DFT results

am-SiO2 with a surface concentration of 4.1 Si-CH3 moieties per nm², C atom (in C7H6O; bonded to H and 2 C; one of 5 alike) of reacted benzaldehyde (turned into C8H9O (with CH3 from the slab, on Si)), θ = 0.69 nm⁻² / HSE06 ΔSCF on r²SCAN+rVV10 geometries (remark: not checked against measurements; one small patch, and a learned potential made the glass; other products may be lower) / core-level C 1s binding-energy shift (relative to C bonded to H and 2 C in gaseous benzaldehyde, 1.39 and 1.39 Å from its heavy neighbours) -1.62 eV
clean (0001) surface of cobalt, C atom (in CH3; bonded to 3 H, and to 3 Co of the surface) of reacted SiMe3Cl (split into C2H6Si (on Co), CH3 (on Co) and Cl (on Co)), θ = 1.19 nm⁻² / r²SCAN ΔSCF on r²SCAN+rVV10 geometries (remark: not checked against measurements; other products may be lower) / C 1s core-electron binding energy shift (ΔCEBE) from C attached to 3 H and one Si in an isolated Si(CH3)3Cl molecule after adding the work function of the surface without adsorbate -1.30 eV / initial-state part of the C 1s shift (relative to C bonded to 3 H and Si in gaseous SiMe3Cl, after adding the adsorbate-free surface's work function) 1.95 eV / final-state (screening) part of the C 1s shift (relative to C bonded to 3 H and Si in gaseous SiMe3Cl, after adding the adsorbate-free surface's work function) -3.25 eV
clean Si(100)-p(2×2) surface with asymmetric dimers, C atom (in CH3; bonded to 3 H, and to Si of the surface) of reacted ZnMe2 (split into CH3Zn (on Si) and CH3 (on Si)), θ = 0.85 nm⁻² / r²SCAN ΔSCF on r²SCAN+rVV10 geometries (remark: not checked against measurements; other products may be lower) / core-level C 1s binding-energy shift (relative to C bonded to 3 H and Zn in gaseous ZnMe2) -0.38 eV / initial-state part of the C 1s shift (relative to C bonded to 3 H and Zn in gaseous ZnMe2) 1.40 eV / final-state (screening) part of the C 1s shift (relative to C bonded to 3 H and Zn in gaseous ZnMe2) -1.78 eV
hydroxylated bixbyite Y2O3(111) surface with 3.1 bridging OH groups per nm², C atom (in C3H9Si; bonded to 3 H and Si; one of 3 alike) of the adsorbed product of the step O-H* + SiMe3(NMe2) → O-SiMe3* + HNMe2, θ = 0.52 nm⁻² / r²SCAN ΔSCF on r²SCAN+rVV10 geometries (remark: not checked against measurements; the product may have lower forms) / C 1s binding energy shift vs. C bound to 3 H and Si in gas-phase DMATMS -0.90 eV / initial-state C 1s binding-energy shift vs. C bound to 3 H and Si in gas-phase (dimethylamino)trimethylsilane (DMATMS) -0.09 eV / C 1s XPS shift, final-state part (ref. C bonded to 3 H and 1 Si in SiMe3(NMe2) gas) -0.81 eV
hydroxylated wurtzite ZnO(0001), with 5.6 bridging OH per nm², C atom (in C2H6In; bonded to 3 H and In; one of 2 alike) of reacted InMe3 (split into C2H6In (on O) and CH3 (on Zn)), coverage 0.92 per nm² / PBEsol ΔSCF on r²SCAN+rVV10 geometries (remark: not checked against measurements; the slab has an unscreened polarization field; other products may be lower) / C 1s core-level shift relative to C bonded to 3 H and In in gas-phase InMe3 -2.44 eV
hydroxyl-covered monoclinic ZrO2(-111) with a bridging OH density of 4.5 × 10¹⁴ cm⁻², C atom (in C3H5O2; bonded to 3 H and C) of reacted EtCOOH (split into C3H5O2 (on Zr) and H (on O)), θ = 0.75 nm⁻² / r²SCAN ΔSCF on r²SCAN+rVV10 geometries (remark: not checked against measurements; other products may be lower) / core-level C 1s binding-energy shift (relative to C bonded to 3 H and C in gaseous EtCOOH) -1.38 eV / initial-state part of the C 1s shift (relative to C bonded to 3 H and C in gaseous EtCOOH) -0.19 eV / final-state (screening) part of the C 1s shift (relative to C bonded to 3 H and C in gaseous EtCOOH) -1.19 eV
amorphous HfO2 surface at a coverage of 6.7 OH per nm², C atom (bonded to H and 2 C; one of 3 alike) of intact adsorbed pyridine, θ = 0.84 nm⁻² / r²SCAN ΔSCF on r²SCAN+rVV10 geometries (remark: not checked against measurements; one small patch, and a learned potential made the glass) / core-level C 1s binding-energy shift (relative to C bonded to H and 2 C in gaseous pyridine, 1.39 and 1.39 Å from its heavy neighbours) -0.73 eV / initial-state part of the C 1s shift (relative to C bonded to H and 2 C in gaseous pyridine, 1.39 and 1.39 Å from its heavy neighbours) 0.50 eV / final-state (screening) part of the C 1s shift (relative to C bonded to H and 2 C in gaseous pyridine, 1.39 and 1.39 Å from its heavy neighbours) -1.23 eV
bare Rh(111), C atom (in C6H14NSi; bonded to H, N and 2 C; one of 2 alike) of reacted SiH3(NiPr2) (split into C6H14NSi (on Rh) and 3 × H (on Rh)), coverage 1.01 per nm² / r²SCAN ΔSCF on r²SCAN+rVV10 geometries (remark: not checked against measurements; other products may be lower; the hole is probably overscreened in this small cell; a charge-transfer final state, so the main line may lie higher) / core-level C 1s binding-energy shift (relative to C bonded to H, N and 2 C in gaseous SiH3(NiPr2), after adding the adsorbate-free surface's work function) -0.34 eV / final-state (screening) part of the C 1s shift (relative to C bonded to H, N and 2 C in gaseous SiH3(NiPr2), after adding the adsorbate-free surface's work function) -1.44 eV
dimer-reconstructed Si0.5Ge0.5(100) bearing OH on Si and H on Ge in all dimers, in an alternating left-right pattern along the row, C atom (in C3H9Si; bonded to 3 H and Si; one of 3 alike) of the adsorbed product of the step O-H* + SiMe3(NMe2) → O-SiMe3* + HNMe2, θ = 0.82 nm⁻² / HSE06 ΔSCF on r²SCAN+rVV10 geometries (remark: not checked against measurements; one random arrangement of the alloy; the product may have lower forms) / C 1s binding energy shift vs. C bound to 3 H and Si in gas-phase DMATMS -0.99 eV
bare Ir(111), C atom (bonded to 3 H and Al, and to Ir of the surface) of intact adsorbed AlMe2(OiPr), coverage 0.98 per nm² / r²SCAN ΔSCF on r²SCAN+rVV10 geometries (remark: not checked against measurements; partly dissociated, with a bond stretched by over 18%) / ΔBE (C 1s, adsorbate-free surface WF added) vs. C bonded to 3 H and Al in the gas-phase DMAI monomer, AlMe2(OiPr) -0.37 eV / initial-state part of the C 1s shift (relative to C bonded to 3 H and Al in gaseous AlMe2(OiPr), after adding the adsorbate-free surface's work function) 2.59 eV / final-state (screening) part of the C 1s shift (relative to C bonded to 3 H and Al in gaseous AlMe2(OiPr), after adding the adsorbate-free surface's work function) -2.96 eV
Mo(110) surface with a 1/2 ML (2×1) oxygen overlayer in threefold sites, C atom (bonded to 3 H and C; one of 2 alike) of intact adsorbed acetone, θ = 0.89 nm⁻² / RPBE ΔSCF on r²SCAN+rVV10 geometries (remark: not checked against measurements) / core-level C 1s binding-energy shift (relative to C bonded to 3 H and C in gaseous acetone, after adding the adsorbate-free surface's work function) -0.83 eV
pristine CoSi2(111) terminated by a complete Si–Co–Si triple layer, C atom (in C4CoO4; bonded to O and Co, and to Co of the surface) of reacted Co2(CO)8 (split into 2 × C4CoO4 (on Co and Si)), θ = 0.91 nm⁻² / PBEsol ΔSCF on r²SCAN+rVV10 geometries (remark: not checked against measurements; other products may be lower) / binding-energy shift ΔE_b of the C 1s photoemission peak after adding the work function of the surface without adsorbates, taking C attached to O and Co in gas-phase Co2(CO)8 as zero -2.52 eV